Computed values

Crystal  Symmetry  System  experiment  Method  Remark  Result
B2CHf2Zr  P3m1  -  -  PET-OMat-S (machine-learned potential)  -  bulk modulus B 181 GPa
HfO4V  P-42_1m  2:2 superlattice  -  PBEsol  -  volumetric mass density 7.293 g/cm^3; mean nearest-neighbour (NN) spacing 1.942 Å; lattice constant a 4.684 Å; c 6.091 Å; avg. distance from V to its 6 NNs 1.940 Å; avg. distance from Hf to its 6 NNs 2.075 Å
NiPdSi2  Pmn2_1  -  -  LDA  -  near-Fermi-level density of states (DOS, window half-width ≈ 0.4 eV) 0.294 states/eV per atom
Se2SnZn  -  2D slab  -  PBE+D3(BJ)  doubtful  conduction band minimum below the vacuum level 4.82 eV
ordered Hf0.5Ti0.5N  C2/m  -  -  PET-OMat-S (machine-learned potential)  -  G_VRH 143.2 GPa; modulus of elasticity (Hill average) 360.9 GPa; Voigt-Reuss-Hill Poisson ratio ν_VRH 0.261; longitudinal sound velocity vl (polycrystalline) 6.716 km/s; polycrystalline transverse sound velocity 3.822 km/s; elastic Debye temperature θD 572.6 K
indium monotelluride  -  2D slab  -  PBE+D3(BJ)  -  conduction band minimum below the vacuum level 3.84 eV
C2NbSi  P6_3mc  -  -  WC  -  near-Fermi-level density of states (DOS, window half-width ≈ 0.4 eV) 0.399 states/eV per atom
Cd3HgSe2Te2  P3m1  -  -  PET-MAD-S 1.6 (machine-learned potential)  -  formation energy per atom -0.55 eV/atom
BrCuO2Sr2  R-3m  -  -  PBE+D3(BJ)  doubtful  directionally averaged hole effective mass (harmonic mean) 7.468 mₑ
BiCuMn2NiSb  P-4m2  2:2 superlattice  -  SevenNet-0 (machine-learned potential)  -  elastic tensor component C44 20.90 GPa
CoFeNi2Pd2Pt2  Pmmm  2:2 superlattice  -  PBE  -  avg. distance from Co to its 12 NNs 2.673 Å
PtSe2  -  sheet, two layers, parallel, Se over Pt  -  LDA  -  calculated minimum direct energy gap 1.057 eV
carbon  -  2D slab  -  MS2  -  calculated Eg 0.00 eV
MoS2Se2W  P-6m2  2:2 superlattice  -  PBE+D3(BJ)  -  maximum phonon frequency at Γ (simulation cell) 455.3 cm-1; directionally averaged hole effective mass (harmonic mean) 0.750 mₑ; G_VRH 46.42 GPa; modulus of elasticity (Hill average) 111.1 GPa; elastic tensor component C11 218.7 GPa; elastic tensor component C12 45.47 GPa
ordered GaTe0.5Se0.5  -  2D slab  -  HSE06@PBE  -  calculated Eg 1.96 eV
Si2Sn  I4_1/amd  -  -  PBEsol  doubtful  G_VRH 41.00 GPa; modulus of elasticity (Hill average) 103.0 GPa; elastic tensor component C11 124.1 GPa; elastic tensor component C12 37.62 GPa; elastic tensor component C13 48.53 GPa; elastic tensor component C33 115.4 GPa
molybdenum diselenide  -  2D slab, 180°-twisted bilayer with Se in the hollow position  -  HSE06@PBE  -  ionization potential (IP) 5.33 eV
Mn3PbSnV3  P3m1  2:2 superlattice  -  PET-OMat-S (machine-learned potential)  -  G_VRH 53.09 GPa; modulus of elasticity (Hill average) 135.0 GPa
HfMoN2  P-6m2  -  -  PBE  -  formation energy per atom -0.84 eV/atom
CuAu-ordered copper indium sulfide  P-4m2  -  CuInS2 (chalcopyrite, I-42d): band gap = 1.55 eV (direct)  r2SCAN+D4  -  calculated Eg 0.39 eV
rock-salt calcium selenide  -  -  -  PBEsol  -  directionally averaged hole effective mass (harmonic mean) 0.382 mₑ
CdHg2Mg2Te6Zn  Pmn2_1  2:2 superlattice  -  PBEsol  -  electron effective mass 0.06 mₑ
ordered SnS0.25Se0.75  Pm  -  -  LDA  -  electron effective mass 0.17 mₑ
Li2Rb2SSe  P2_1/m  4:4 superlattice  -  r2SCAN  -  formation energy per atom -1.40 eV/atom
PdRh  P4/mmm  1:1 superlattice  -  r2SCAN+rVV10  -  ρλ product along [001] 3.867 10⁻¹⁶ Ω m²
CoGe2Ni2PdSi2  Pmm2  1:1 superlattice  -  r2SCAN  -  formation energy per atom -0.24 eV/atom
FeNiB2  P21/m  2 + 2 superlattice  -  r2SCAN  doubtful: the average over energy may be far from the value at the Fermi level itself, and can even change the other way  near-Fermi-level density of states (DOS, window half-width ≈ 0.4 eV) 0.426 states/eV per atom
AgCu2Sn  P3m1  -  -  LAK  doubtful: it includes the strain energy of another functional's geometry  formation energy per atom 0.36 eV/atom
C4Cs4PdPt  P-3m1  2:2 superlattice  -  PBE  -  formation energy per atom -0.08 eV/atom
cadmium chloride  -  2D slab, two monolayers in the same orientation, chlorine above cadmium  -  PBE+D3(BJ)  -  lattice constant a 3.838 Å; mean nearest-neighbour (NN) spacing 2.649 Å; distance between the outermost atomic planes 8.812 Å; vertical separation of the two layer centers 5.902 Å
Ge2MoSi2W  C2/m  2:2 superlattice  -  r2SCAN  -  near-Fermi-level density of states (DOS, window half-width ≈ 0.4 eV) 0.136 states/eV per atom
La2Bi  I4/mmm  -  -  PBEsol  -  cell volume per atom 32.7 Å3/atom